Simulation summary

We ran RPBE on rescaled r2SCAN geometries on an unsupported 1.77-nm-thick nanosheet with (001) faces, made of tetragonal NbAs (space group I4₁md, tetragonal) (12 atomic layers thick, inequivalent surfaces, Nb termination on top) (remark: this method missed its lab check on elements' work functions) and found that its work function (mean of the top and bottom faces) is 4.26 eV.
We ran RPBE on rescaled r2SCAN geometries on an unsupported 0.81-nm-thick nanosheet with (111) faces, made of cubic RhSi (space group P2₁3, cubic) (12-atomic-layer slab, asymmetrically terminated, top ending in Rh and truncated 0.81 Å above the next Si layer) (remark: this method missed its lab check on elements' work functions) and found that its work function (mean of the top and bottom faces) is 4.69 eV.
When a layer of atomically adsorbed carbon on the (010) face of NiSi terminated by Ni and Si (indexed with b < a < c) (surface cell area 1.16 nm²) is calculated with rev-vdW-DF2, the work function (0.9 per nm²) is 5.04 eV, the mean Bader charge per adsorbate (0.9 per nm²) is -1.86 e, the work function (3.5 per nm²) is 5.16 eV, the mean Bader charge per adsorbate (3.5 per nm²) is -1.84 e, the work function (5.2 per nm²) is 5.20 eV and the mean Bader charge per adsorbate (5.2 per nm²) is -1.87 e.
We ran r2SCAN+rVV10 on pseudomorphic Ta on bare MgO(100) (3 monolayers) and found that its work function is 4.56 eV, its shortest distance from the first layer to substrate O is 2.28 Å, its Bader charge per atom of the first layer is -0.12 e, its magnitude of the top layer's Hirshfeld spin moment per atom is 0.00 μB and its top layer's d-band centre relative to the Fermi level is 0.89 eV.
When layer of F adatoms on the Si-terminated (101̄2) surface of TaSi₂ (surface cell area 1.53 nm²) is calculated with rev-vdW-DF2 (remark: the surface itself rearranges; lies above a mixture of thinner and denser layers in rev-vdW-DF2), the work function (7.9 per nm²) is 5.86 eV and the mean Bader charge per adsorbate (7.9 per nm²) is -0.85 e.
When the NiAl(110) surface carrying 1.1 adsorbed fluorine atoms per nm², with no adsorbates beforehand (0.92 nm² surface cell) is calculated with r2SCAN+rVV10 (remark: this method missed its lab check on level shifts), the work function is 5.35 eV and the change in work function from the unmodified surface is 0.48 eV.
When a free-standing 1.4 nm thick (111) film of Co (space group Fm-3m) (7 atomic layers) is calculated with PBEsol (remark: this method missed its lab check on elements' work functions), the work function is 5.19 eV.
When coherently strained Ru on Cu(111) (2-monolayer film) is calculated with r2SCAN+rVV10, the work function is 5.17 eV, the shortest distance from the first layer to substrate Cu is 2.65 Å, the Bader charge per atom of the first layer is 0.00 e, the magnitude of the top layer's Hirshfeld spin moment per atom is 0.00 μB and the top layer's d-band centre relative to the Fermi level is -1.93 eV.
We ran r2SCAN+rVV10 on aluminum (111) surface, bare before adsorption, with 10.9 × 10¹⁴ I atoms/cm² adsorbed (0.83 nm² surface cell) (remark: a rebuilt layer, which a real surface needn't reach; this method missed its lab check on level shifts) and found that its work function is 5.45 eV and its change in work function from the unmodified surface is 1.27 eV.
When an adlayer of OH on Al-terminated θ-CuAl2(001) (1.46 nm² cell) is calculated with rev-vdW-DF2 (remark: the surface itself rearranges), the work function (10.9 per nm²) is 2.91 eV.
When a free-standing [100] NW (diameter 0.64 nm) of cubic Rh (space group Fm3̄m, cubic) (9 atoms per unit cell) is calculated with r2SCAN (remark: this method missed its lab check on elements' work functions; magnetic here, unlike the bulk, perhaps spuriously), the work function is 4.36 eV.
When a free-standing 2.39 nm thick (0001) film of MoP (space group P-6m2) (15 atomic layers, both faces Mo-terminated) is calculated with RPBE on rescaled r2SCAN geometries (remark: this method missed its lab check on elements' work functions), the work function is 3.92 eV.